{"formula": "Na2Sr(OH)2S·6H2O", "sg": "P4mm, #99", "case": "gap: HSE06, wavelength: 589, thickness: 500", "xc": "r²SCAN+rVV10 with independent particles and HSE06's gap, at long wavelengths", "n(0) (IPA)": 1.64, "Δn(ω→0) in the IPA": 0.005}
{"formula": "Sb2V3", "sg": "C2/m, #12", "case": "treated as non-magnetic", "xc": "DFT (r2SCAN)", "volume per atom [A^3/atom]": 17.6}
{"formula": "ZrNi4B", "sg": "P6/mmm", "xc": "DFT (r2SCAN)", "G [GPa]": 96, "Young's modulus [GPa]": 251}
{"formula": "ClCr", "sg": "Fm-3m, #225", "xc": "r²SCAN+U", "mass per unit volume [g cm⁻³]": 3.57, "ΔE vs. competing phases [meV atom⁻¹]": 488, "density of states at the Fermi energy [per eV per atom]": 0.16}